Simulation summary

| compound | symmetry | functional | remark | result |
|---|---|---|---|---|
| B2 LuAu | Pm-3m | r²SCAN | metallic, and in good metals electrons carry most of the heat | bulk over shear modulus 2.61; longitudinal sound speed 3.36 km/s; transverse sound speed 1.69 km/s; mean sound speed 1.89 km/s; Debye temperature 203 K; minimum lattice thermal conductivity 0.48 W/(m K) |
| Sr5Ag | #12 | r²SCAN | - | volume 47 Å³/atom |
| Ac3As2Se | #71 | r2SCAN+rVV10 | - | band centre from the Fermi level (filled shells, As 4p) -2.57 eV; electrons per atom (filled shells, Se 4p) 4.5; band centre from the Fermi level (filled shells, Se 4p) -4.24 eV |
| YMgCu2Ge2 | #164 | r²SCAN | - | interband ε2 (3 eV) 15; interband ε2 (5 eV) 9.4 |
| La2NiRu2 | #71 | r²SCAN | - | unscreened plasma energy of free electrons 4.31 eV; least unscreened plasma energy over polarisations 2.69 eV; lowest plasmon 10.39 eV; sunlight absorbed by an opaque piece 41 %; daylight through a 10 nm film 15 %; width of hyperbolic range 0.00 eV |
| YCl4 | #12 | HSE | - | calculated least direct gap 4.55 eV; calculated band gap with spin-orbit coupling 4.49 eV |
| Cs2NpO2F4 | #12 | r2SCAN+U | - | mean Bader basin volume (Cs) 34.2 Å³; mean Bader basin volume (Np) 14.4 Å³; mean Bader basin volume (O) 17.2 Å³; mean Bader basin volume (F) 16.4 Å³ |
| SrMg4Al | #51 | r²SCAN | - | interband ε2 (0.5 eV) 31; interband ε2 (0.75 eV) 34; interband ε2 (1 eV) 41; interband ε2 (1.25 eV) 52; interband ε2 (1.5 eV) 52; interband ε2 (2 eV) 26 |
| HgIn2S4 thiospinel | - | r²SCAN | - | electron density of states mass 0.093 m_e; effective density of conduction states at 300 K 7.2e+17 per cm³; distance to the next conduction band 0.74 eV; hole mass 1.2 m_e; hole density of states mass 7.2 m_e; effective density of valence states at 300 K 4.8e+20 per cm³ |
| Zr3C | Immm | r²SCAN | - | absorption of a small sphere in water (400 to 700 nm) 17 μm²/μm³; absorption of a small sphere in water (700 to 1350 nm) 6.5 μm²/μm³ |
| Ti8Ge2C3N3 | P-3m1 | r²SCAN | - | states at the Fermi level per eV per atom of its element (Ti 3d) 0.52; states at the Fermi level per eV per atom of its element (Ge 4s) 0.019; states at the Fermi level per eV per atom of its element (Ge 4p) 0.16; states at the Fermi level per eV per atom of its element (C 2p) 0.046; states at the Fermi level per eV per atom of its element (N 2p) 0.082 |
| CsRbGeO3 | #12 | r²SCAN | - | electrons per atom (filled shells, Ge 4p) 1.0; band centre from the valence band top (filled shells, Ge 4p) -3.06 eV; electrons per atom (filled shells, O 2p) 5.1; band centre from the valence band top (filled shells, O 2p) -1.42 eV |